Simulation summary

When ZnGaSn₂ in R3m is calculated with DFT-r2SCAN, the plasma energy ħω_p is 6.87 eV, the root mean square (RMS) electron velocity on the Fermi surface is 12.2 ×10⁵ m/s, the λ × ρ_0 is 13.2 ×10⁻¹⁶ Ω m², the plasma frequency along the direction where it is lowest is 6.54 eV, the Drude plasma energy (maximum over directions) is 7.47 eV and the product of resistivity and electron mean free path along the most favourable axis is 10.7 ×10⁻¹⁶ Ω m².